Simulation summary

PBE-D3 predicts that 2-CN-substituted Zn-based ZIF with H at ring positions 4 and 5 has a zero-frequency dielectric constant of 2.60, a D_calc of 1.03 g/cm3 and a largest included sphere Di of 9.79 Å. PBE-D4 gives CHA zeolite SiO2 containing 6 –CF2– linkages a zero-frequency dielectric constant of 3.22, a binding energy of H2O of 35.3 kJ/mol and a D_calc of 1.82 g/cm3.